Computed values

4H-SiC in P6_3mc, titanium on the carbon site (TiC), 4H, hexagonal C site, q=+1, 1 unpaired e⁻, Ti in a vacancy–interstitial-like position, 1·10²⁰ defects per cm³, free-carrier scattering neglected by HSE06 (partly with r2SCAN force constants) + T-matrix and Boltzmann transport (remark: the same calculation in r2SCAN missed its lab check on dopants that give free carriers; the defect's scattering is probably a little low; leaves out scattering by the defect's spin or reorientation; from a small supercell, whose images affect the defect strongly) → κL (⊥ c, 300 K) 177 W m⁻¹ K⁻¹, c-axis lattice thermal conductivity κL at 300 K 160 W m⁻¹ K⁻¹
3-layer stack of α-In2Se3-type In2S3 (fourfold side up) in AcBbA BaCcB CbAaC stacking, stacking listed bottom to top, anions in uppercase by optB86b-vdW (remark: not checked against measurements; rough, as the gap is nearly or fully closed) → valence-band maximum (VBM) vs. vacuum above the slab -4.338 eV, E_CBM − E_vac (top side) -4.381 eV
clean TiN(100) slab, C atom (in C4H10Ga; bonded to 2 H, C and Ga; one of 2 alike) of the adsorbed product of the step GaEt3 → GaEt2* + Et*, 0.86 nm⁻² coverage by RPBE ΔSCF on r2SCAN+rVV10 geometries (remark: its lab check passed, but had no case like this; the product may have lower forms) → BE(C 1s) relative to the Fermi edge with single-line experimental calibration 284.16 eV
short-circuited metal-insulator-metal stack (metal: Pt(111), insulator: wurtzite Al0.67Sc0.33N(0001)), 8 cation planes, zigzag-chain ordering, coherently strained fcc Pt, abrupt single-domain, Ta-substituted first electrode plane at the top interface, P away from the top interface by LDA on r2SCAN+rVV10 geometries (remark: not checked against measurements; an electrode reconstructed) → shift in the top-interface electron SBH from the unmodified interface's -0.96 eV
luzonite Ga3AlAs4 in P-43m, silver at an interstitial site (Ag_i), ordered alloy, chemical potentials referenced to the elemental phases by HSE06 (remark: a lower state may be missing; not checked against measurements) → formation energy with the Fermi level at midgap 2.03 eV, defect charge state q (EF at midgap) 1 e, E_form at the VBM (q = +1) 1.19 eV
RuO2 in P4_2/mnm, rutile-type, pulled along [100] with all other stress components at zero by PBEsol → true tensile stress at 1% strain 0.84 GPa, true tensile stress at 2.5% strain 2.33 GPa, true tensile stress at 5% strain 5.39 GPa, true tensile stress at 7.5% strain 9.36 GPa, true tensile stress at 10% strain 14.2 GPa, true tensile stress at 12.5% strain 19.6 GPa
clean rutile SnO2(110), ordered monolayer of the carboxylic acid C19H38O2 (R-COOH → RCOO* + H*, R = octadecyl, H* on a surface anion), 3.11 × 10¹⁴ molecules/cm², 2 per cell by r2SCAN+rVV10 on rev-vdW-DF2 geometries (remark: this kind of calculation missed its lab check; sensitive to the slab's thickness; such changes were mostly too negative) → surface-dipole contribution to the work function change on coating (vacuum-level step, no band bending) -1.78 eV
a-InGaZnO (In:Ga:Zn = 1:3:6), Zn atom (with a share of the trapped electrons; neighbours O at 1.95, 1.98 and 2.13 Å; nearest metal Zn at 2.42 Å; 4.72 Å from the defect) at interstitial H (charge -1; as a hydroxyl; nearest metals Zn at 2.6 Å, Zn at 2.7 Å, Zn at 2.9 Å, Ga at 3.0 Å and In at 3.2 Å) by HSE06 on r2SCAN geometries (remark: such values missed their lab check; a learned potential made the glass; it may ionize in a larger cell; metals trap two of the electrons, and in HSE06 such forms are almost never as stable as charge +1) → ⁶⁷Zn quadrupolar coupling constant C_Q 25.2 MHz, electric field gradient asymmetry parameter 0.47
monoclinic ZrO2 in P21/c, Cl on O's site next to a vacancy of O, charge 0, spin 1/2, on the O site with 3 Zr at a mean 2.09 Å and the O site with 3 Zr at a mean 2.09 Å, about C1 symmetry by HSE06 → sum of Cl atomic spin populations 0.03 electrons, sum of O atomic spin populations 0.26 electrons, sum of Zr atomic spin populations 0.71 electrons
Ta in Im-3m, vacancy-mediated migration of calcium, occupying the Ta lattice site, associated with a missing Ta atom by PBEsol on r2SCAN geometries (remark: not checked against measurements) → migration energy for three-dimensional diffusion 1.04 eV, maximum saddle-point energy of the dopant-moving jumps, with the lowest dopant–vacancy pair as zero 0.12 eV
hafnon (HfSiO4), antimony on the hafnium site (SbHf), total magnetic moment 1 μB for q = 0 and 0 μB for q = -1 by DD-r2SCAN (remark: one charge is never the lowest (negative U); such barriers missed their lab check, and real ones can be far lower) → classical barrier for electron capture at charge state 0 (configuration-coordinate diagram) 1.99 eV, Marcus barrier height for electron trapping at the defect with charge 0 2.26 eV, classical hole trapping barrier from configuration-coordinate potential energy curves, defect charge -1 before capture 2.01 eV, Marcus barrier height for hole trapping at the defect with charge -1 1.41 eV
Ta(NMe2)5 adsorbed on fluorinated bixbyite Y2O3(111), with 3.1 bridging F per nm², coverage 0.52 per nm², intact by ωB97M-V//r2SCAN+rVV10 (remark: not checked against measurements) → adsorption energy (negative if bound) -1.51 eV